Calculated properties

amorphous Se0.49As0.4Sb0.11
functional: r2SCAN+rVV10
remark: a learned potential made the glass
mass density: 4.680 g cm⁻³
Young's modulus (Y): 17.0 GPa
average coordination number: 2.55
avg. bond length: 2.499 Å
formation energy relative to the pure elements: -0.0456 eV/atom

amorphous Ca0.4Al0.33Si0.27O1.44
functional: r2SCAN+rVV10
remark: a learned potential made the glass
mass density: 2.892 g cm⁻³
Young's modulus (Y): 78.8 GPa
avg. CN of cations: 4.89
avg. bond length: 2.046 Å
formation energy relative to the pure elements: -3.24 eV/atom

amorphous zinc indium tin oxide (In/(Zn+In+Sn) = 0.33, Sn/(Zn+In+Sn) = 0.24)
functional: r²SCAN
remark: a learned potential made the glass
εs: 15.2

amorphous In0.94Ge0.06Ox
functional: r²SCAN
remark: a learned potential made the glass
εs: 17.7

amorphous Si63Sr25Al12 oxynitride with 27% N
functional: r2SCAN+rVV10
remark: a learned potential made the glass
mass density: 3.167 g cm⁻³
Young's modulus (Y): 91.8 GPa
avg. CN of cations: 4.71
avg. bond length: 2.042 Å
formation energy relative to the pure elements: -2.57 eV/atom

amorphous Se0.79Ge0.21
functional: HSE
remark: a learned potential made the glass
calculated bandgap without tail states: 2.39 eV

amorphous Zr0.76La0.24Ox
functional: r²SCAN
remark: a learned potential made the glass
εs: 22.5

amorphous Zr0.56Ta0.44O2.22
functional: r2SCAN+rVV10
remark: a learned potential made the glass
mass density: 6.725 g cm⁻³
Young's modulus (Y): 121 GPa
avg. CN of cations: 6.28
avg. bond length: 2.069 Å
formation energy relative to the pure elements: -3.36 eV/atom

amorphous Te0.53Si0.34Se0.13
functional: r2SCAN with HSE06's shift
remark: a learned potential made the glass; this method failed a lab check: Tauc gap, between like materials
calculated Tauc gap energy ET: 1.34 eV

amorphous silicon-carbon-nitrogen (36 at.% Si, 29 at.% C and 35 at.% N, ρ = 2.756 g/cm³)
functional: r2SCAN+rVV10
remark: a learned potential made the glass
Young's modulus (Y): 241 GPa
average coordination number: 3.42
avg. bond length: 1.738 Å
formation energy relative to the pure elements: -0.395 eV/atom
scalar pressure: -3.3 GPa

amorphous Si0.61B0.26Ba0.13O1.74
functional: r²SCAN
remark: a learned potential made the glass
εs: 5.28

amorphous Te0.42As0.32Se0.26
functional: r2SCAN with HSE06's shift
remark: a learned potential made the glass; this method failed a lab check: Tauc gap, between like materials
calculated Tauc gap energy ET: 0.803 eV

amorphous Si77Ba16La7 oxide
functional: r²SCAN
remark: a learned potential made the glass
εs: 6.75

amorphous Nb85La8Si7 oxide
functional: r2SCAN+rVV10
remark: a learned potential made the glass
avg. CN of cations: 5.58
avg. bond length: 2.000 Å
formation energy relative to the pure elements: -2.91 eV/atom

amorphous Se0.64As0.36
functional: r2SCAN with HSE06's shift
remark: a learned potential made the glass
n(1550 nm): 2.802

amorphous S0.62Sb0.23Ge0.15
functional: r2SCAN+rVV10
remark: a learned potential made the glass
mass density: 3.504 g cm⁻³
Young's modulus (Y): 17.8 GPa
average coordination number: 2.55
avg. bond length: 2.381 Å
formation energy relative to the pure elements: -0.245 eV/atom

amorphous Se0.64Ge0.26Te0.1
functional: r2SCAN with HSE06's shift
remark: a learned potential made the glass
n(1550 nm): 2.553

amorphous Hf0.5Si0.41La0.09O1.96
functional: r2SCAN+rVV10
remark: a learned potential made the glass
mass density: 6.116 g cm⁻³
Young's modulus (Y): 93.0 GPa
avg. CN of cations: 5.31
avg. bond length: 2.004 Å
formation energy relative to the pure elements: -3.40 eV/atom

amorphous Sb49S41Se10
functional: r2SCAN with HSE06's shift
remark: a learned potential made the glass; this method failed a lab check: Tauc gap, between like materials
calculated Tauc gap energy ET: 0.982 eV

amorphous Al0.57Si0.24Hf0.19O1.71
functional: r2SCAN+rVV10
remark: a learned potential made the glass
mass density: 4.390 g cm⁻³
Young's modulus (Y): 126 GPa
avg. CN of cations: 4.73
avg. bond length: 1.848 Å
formation energy relative to the pure elements: -3.23 eV/atom

amorphous hafnium zirconium oxynitride (Hf0.91Zr0.09O1.106N0.596)
functional: r2SCAN with HSE06's shift
remark: a learned potential made the glass
calculated Tauc gap energy ET: 3.48 eV
n(633 nm): 2.393

amorphous Ge0.5S0.33As0.12Ag0.05
functional: r2SCAN with HSE06's shift
remark: a learned potential made the glass
n(1550 nm): 3.990

amorphous Hf0.59Al0.28Ge0.13O1.86
functional: r²SCAN
remark: a learned potential made the glass
εs: 13.7

amorphous B0.61Si0.39O1.7
functional: r2SCAN+rVV10
remark: a learned potential made the glass
mass density: 1.972 g cm⁻³
Young's modulus (Y): 36.7 GPa
avg. CN of cations: 3.39
avg. bond length: 1.483 Å
formation energy relative to the pure elements: -2.71 eV/atom